Simulation summary

W_Se–V_Se complex with the vacancy across the layer in free-standing monolayer 2H-WSe₂ by dielectric-dependent range-separated hybrid r²SCAN => stable charge state at midgap Fermi level 0.00 e, stable charge state, max. 1 e, lowest stable charge state -1 e
intralayer interstitial W in free-standing monolayer WS₂ (2H phase) by r²SCAN+rVV10 (remark: a further charge may be stable) => stable charge state at midgap Fermi level 0.00 e
(CN)_S in free-standing monolayer 2H-MoS₂ by HSE => stable charge state at midgap Fermi level 0.00 e, stable charge state, max. 1 e, lowest stable charge state -1 e